Calculated properties

DFT (PBEsol) gives diffusion of F along the Rh(111)–α-Al2O3(0001) coincidence boundary, Al2O3 being Al-terminated (matched at 3:1 surface cells, rotated by 30°, Al2O3 strained by -2.2% and -2.2%) (remark: the same calculation in r2SCAN missed its lab check; an idealized interface; some host atoms leave their sites in the lowest form; the cell's two interfaces act on each other across the thin layer) an interstitial F migration energy along [-101] of 0.47 eV and an interstitial F migration energy along [1-21] of 0.47 eV.
RPBE gives F diffusion in bulk hcp Ru (remark: the same calculation in r2SCAN missed its lab check) an energy barrier for interstitial F migration of 0.44 eV.
RPBE predicts that F interface diffusion at the Mo(110) ∥ TiN(111) CSL interface (Ti termination) (matched at 14:13 surface cells, rotated by 0.8°, TiN strained by 0.2% and -2.7%) (remark: the same calculation in r2SCAN missed its lab check; an idealized interface) has an interstitial F migration energy along [-111] of 1.20 eV and an interstitial F migration energy along [1-12] of 1.20 eV.